Computed values

compound	symmetry	method	max. AM spin splitting [eV]	mean altermagnetic band splitting [eV]	energy gain of the most stable altermagnetic configuration over the lowest non-altermagnetic one [meV per magnetic atom]
TbFeO3	Pnma	r²SCAN	0.08	0.016	36.8
YMoO3	Pnma	r2SCAN+U	0.15	0.019	3.8
SrLaMnSbO6	P21	r²SCAN	0.02	0.004	0.2
Sr2MnSi2O7	P-421m, #113	r²SCAN	0.00	0.000	0.0
rhombohedral BiFeO3	R3c, #161	r²SCAN	0.23	0.043	74.5